- clean tungsten (110) surface, reaction HfCp(NMe2)3 → Hf(C5H5)(NMe2)2* + NMe2* (HfCp(NMe2)3 = (cyclopentadienyl)tris(dimethylamido)hafnium) at a full inhibitor layer of methanesulfonic acid (bound by MeSO3H → CH3SO3* + ½ H2; 6.1 per nm²), in-plane cell area 1.48 nm², pressure of the gas 10 Pa: transition-state theory on r²SCAN+rVV10 (remark: not checked against measurements; a surface atom is drawn up, over an unknown barrier; from a constrained structure, not a true saddle; its electronic state is in doubt; with estimated vibrations) log10 of the first-order pre-exponential factor for reaction of the adsorbed species in s⁻¹ at 250 °C 8.2, log10 k_fwd (k_fwd in s⁻¹, adsorbed reactant) at 250 °C -68.4
- amorphous SiO2 surface bearing 4.1 OH groups per nm², reaction MoCl5 → MoCl4* + Cl*, in-plane cell area 1.45 nm², pressure of the gas 10 Pa: transition-state theory on r²SCAN+rVV10 (remark: this method missed its lab check on sticking probabilities; one patch of a glass that a learned potential made; the slab has a lower form; with estimated vibrations) log10 of the first-order pre-exponential factor for reaction of the adsorbed species in s⁻¹ at 250 °C 13.2, log10 k_fwd (k_fwd in s⁻¹, adsorbed reactant) at 250 °C -15.9
- amorphous Si3N4, surface groups: 4.3 NH2/nm² + 4.3 NH/nm², reaction NH2* + BuNH2 → C4H10N* + NH3 (BuNH2 = butylamine), in-plane cell area 1.16 nm², pressure of the gas 10 Pa: transition-state theory on r²SCAN+rVV10 (remark: this method missed its lab check on sticking probabilities; a higher saddle may lie on the way; its edge-sharing tetrahedra may be unusually reactive; one patch of a glass that a learned potential made; the slab has a lower form; with estimated vibrations) log10 of the first-order pre-exponential factor for reaction of the adsorbed species in s⁻¹ at 250 °C 13.2, log10 k_fwd (k_fwd in s⁻¹, adsorbed reactant) at 250 °C -3.7
- bare (100) face of TiN, reaction Ru(EtCp)(dmpd) → Ru(dmpd)* + EtCp* (Ru(EtCp)(dmpd) = (2,4-dimethylpentadienyl)(ethylcyclopentadienyl)ruthenium) at a full inhibitor layer of butylphosphonic acid (bound by BuPO3H2 → PC4H10O3* + ½ H2; 5.6 per nm²), in-plane cell area 1.78 nm², pressure of the gas 10 Pa: transition-state theory on r²SCAN+rVV10 (remark: not checked against measurements; a surface atom is drawn up, over an unknown barrier; from a constrained structure, not a true saddle; its electronic state is in doubt; with estimated vibrations) log10 of the first-order pre-exponential factor for reaction of the adsorbed species in s⁻¹ at 250 °C 13.9, log10 k_fwd (k_fwd in s⁻¹, adsorbed reactant) at 250 °C -93.3
- clean molybdenum (110) surface, reaction [C5H14NSi]* + Ru(EtCp)2 → EtCp* + [C5H14NSi]Ru(EtCp)* (Ru(EtCp)2 = bis(ethylcyclopentadienyl)ruthenium) at a full inhibitor layer of (dimethylamino)trimethylsilane (bound by SiMe3(NMe2) → SiC5H14N* + ½ H2; 2.0 per nm²), in-plane cell area 1.54 nm², pressure of the gas 10 Pa: transition-state theory on r²SCAN+rVV10 (remark: not checked against measurements; from a constrained structure, not a true saddle; with estimated vibrations) log10 of the first-order pre-exponential factor for reaction of the adsorbed species in s⁻¹ at 250 °C 12.9, log10 k_fwd (k_fwd in s⁻¹, adsorbed reactant) at 250 °C -27.3
- clean ruthenium (0001) surface, reaction [C4H9S]* + Ru(EtCp)(dmpd) → dmpd* + [C4H9S]Ru(EtCp) (Ru(EtCp)(dmpd) = (2,4-dimethylpentadienyl)(ethylcyclopentadienyl)ruthenium) at a full inhibitor layer of butanethiol (bound by BuSH → C4H9S* + ½ H2; 5.7 per nm²), less one molecule per cell,, in-plane cell area 1.57 nm², pressure of the gas 10 Pa: transition-state theory on r²SCAN+rVV10 (remark: not checked against measurements; a higher saddle may lie on the way; from a constrained structure, not a true saddle; with estimated vibrations) log10 of the first-order pre-exponential factor for reaction of the adsorbed species in s⁻¹ at 250 °C 14.0, log10 k_fwd (k_fwd in s⁻¹, adsorbed reactant) at 250 °C -13.9
- bare Cu(111), reaction AlHMe2 → AlHMe* + Me* (AlHMe2 = hydridodimethylaluminium), 0.88 nm² cell, gas at 10 Pa: transition-state theory on r²SCAN+rVV10 (remark: this method missed its lab check on sticking probabilities; with estimated vibrations) log10 of the first-order pre-exponential factor for reaction of the adsorbed species in s⁻¹ at 250 °C 13.6, log10 k_fwd (k_fwd in s⁻¹, adsorbed reactant) at 250 °C 9.2
- amorphous Al2O3 surface bearing 7.2 OH groups per nm², reaction O-H* + MoO2Cl2 → O-MoO2Cl* + HCl at a full inhibitor layer of ethanol (bound by EtOH + OH* → C2H5O* + H2O; 5.4 per nm²), in-plane cell area 1.11 nm², pressure of the gas 10 Pa: transition-state theory on r²SCAN+rVV10 (remark: not checked against measurements; one patch of a glass that a learned potential made; the slab has a lower form; with estimated vibrations) log10 of the first-order pre-exponential factor for reaction of the adsorbed species in s⁻¹ at 400 °C 13.2, log10 k_fwd (k_fwd in s⁻¹, adsorbed reactant) at 400 °C 9.3